Calculated properties

* uncovered Pt(111) substrate, one impact of a neutral 6.8 eV Xe atom, incident at 30° from the normal, on a line that passes 0.39 Å from Pt at the top and 0.99 Å from Pt 2.3 Å below the top, slab at 0 K, depths below the host's highest atom, negative above it: r²SCAN molecular dynamics (remark: one trajectory, not a mean) projectile KE after 1.3 fs 6.86 eV, projectile KE after 24 fs 6.91 eV, projectile KE after 44.4 fs 6.88 eV, projectile KE after 65 fs 6.52 eV, projectile KE after 87 fs 4.20 eV, projectile KE after 97.5 fs 1.58 eV
* Si(110), with one H on each top Si atom, etch step (*Si)(*SiH)2SiH + H2O(g) + H2O(g) → (*Si)(*SiH)2Si(OH) + H2(g) + H2O(g) (H2O replacing H, with a second H2O as the proton's relay), 1.25 nm² cell: HSE06-D3(BJ)//r²SCAN+rVV10 (remark: r2SCAN+rVV10 missed its lab check on barriers) ΔE‡ relative to the adsorbed reactants 1.45 eV, transition state energy ETS referenced to the free reactants 0.96 eV, reverse barrier from the adsorbed products 1.75 eV
* H⁺ fragment ion production via e⁻ + Si₂H₅Cl → SiH₃SiHCl + H⁺ + 2e⁻ in the gas phase, parent molecule: chlorodisilane: CCSD(T)//ωB97X-D3(BJ) (remark: not checked against measurements) thermochemical threshold at 0 K 17.37 eV
* reaction of the F⁻ ion with Si(SiH₃)(OH)₂-H (a cluster model of Si) in water that breaks the Si-H bond, associative attack at 1 molar etchant, with 3 more water molecules included explicitly: DLPNO-CCSD(T)/CBS//B3LYP-D4 plus ωB97M-V/SMD solvation (remark: this method missed its lab check) ΔG(separated reactants → product complex) at 25 °C -66.3 kJ mol⁻¹